Calculated properties

tetragonal Al2MoZn (I4/mmm) | r2SCAN | magnetic moment per atom: 0.00 μB/atom
Fe7Ti3O15 (R-3) | r2SCAN | volumetric mass density: 5.06 g cm⁻³ | ΔE vs. competing phases: 33 meV per atom | cohesive energy: 5.77 eV/atom
tetragonal Au4CaCd2 (I4/mmm) | r2SCAN | calculated VBM–CBM gap: 0.00 eV
rhombohedral Li2Sm2Zn15 (R-3m) | r2SCAN | volumetric mass density: 7.18 g cm⁻³ | ΔE vs. competing phases: -7 meV per atom | density of states at the Fermi level: 0.36 per eV per atom
tetragonal Ag2MgSe4Si (I-42m), point defect V_{Ag}⁰, Ag-rich | r²SCAN+rVV10 | formation energy: 0.46 eV
orthorhombic Ba4O10Sn3 (Cmce), vanadium replacing Sn | the study of a defect in HSE06 (with r²SCAN's lattice and size correction) | donor level below the CBM (HSE06): 2.30 eV | HSE06 defect acceptor level above the VBM: 3.62 eV | depth of the deepest CTL from the closest band edge (HSE06 hybrid functional): 2.30 eV
CaMnGe2O6 (C2/c) | r²SCAN+U | energy to create one oxygen vacancy on a crystal facet: 3.13 eV
Nb5CuSn3 (P63/mcm) | r²SCAN+rVV10 | formation energy per atom: -0.21 eV/atom